Simulation summary

Compound & Case & Functional & Remark & Result \\
\hline
non-crystalline Ga-Zn oxide of metal composition Ga:Zn = 1:2 & O atom (neighbours Ga at 1.86 Å (which has 4 O), Zn at 2.01 Å (3 O), Zn at 2.05 Å (4 O), Zn at 2.15 Å (4 O); 2.57 Å from the defect) at an O vacancy with one H 3.9 Å away (charge -1; as H on metal; the missing O was bonded to 1 Ga and 3 Zn; the metals nearest to the vacant site are Zn at 1.5 Å, Zn at 1.6 Å, Zn at 1.8 Å, Zn at 2.0 Å and Zn at 3.3 Å) & HSE06 on r2SCAN geometries & such values missed their lab check; a learned potential made the glass; metals trap two of the electrons, and in HSE06 such forms are almost never as stable as charge +1 & electric quadrupole coupling constant C_Q of the O-17 nucleus -2.65 MHz; asymmetry parameter η of the electric field gradient tensor 0.23 \\
amorphous In-Ga-Zn oxide (In:Ga:Zn = 1:4:1) & O atom (bonded to 1 In, 1 Ga and 1 Zn; to 1 In, 1 Ga and 2 Zn without the defect; 3.99 Å from the defect) at an O vacancy (charge +2; the missing O was bonded to 2 Ga and 1 Zn; nearest metals Zn at 2.0 Å, Ga at 2.3 Å, Ga at 2.6 Å, In at 3.0 Å and Ga at 3.7 Å) & HSE06 on r2SCAN geometries & such values missed their lab check; a learned potential made the glass; includes a lasting rearrangement of the glass & electric quadrupole coupling constant C_Q of the O-17 nucleus 5.39 MHz \\